DFT results

[DFT-r2SCAN] YAuGa [P63mc], with the lattice vectors of YAuSi: theoretical band gap = 0.00 eV